Ba3O2(O2) (Cmcm); r²SCAN; magnetic moment per atom 0.00 μB/atom
CuInXeBr<sub>4</sub> (R3c, rhombohedral); r2SCAN+rVV10; magnetic moment per atom 0.00 μB/atom
SrTi<sub>2</sub>H<sub>6</sub> (P-1, triclinic); r2SCAN+rVV10; magnetic moment per atom 0.00 μB/atom
CuGeO<sub>3</sub> (copper germanate) (Cc, monoclinic); r2SCAN+U (remark: the magnetic order is undecided); magnetic moment per atom 0.20 μB/atom
Hg3Cd2Te5 (P3221); r2SCAN+rVV10; magnetic moment per atom 0.00 μB/atom
Mn<sub>6</sub>Cu<sub>3</sub>Ga (P4/nmm, tetragonal); r²SCAN; magnetic moment per atom 0.00 μB/atom
SrCaAgF<sub>5</sub> (Immm, orthorhombic); r²SCAN; magnetic moment per atom 0.00 μB/atom
Al<sub>3</sub>V<sub>3</sub>Si<sub>2</sub>B<sub>2</sub>O<sub>16</sub> (P1, triclinic); HSE; magnetic moment per atom 0.08 μB/atom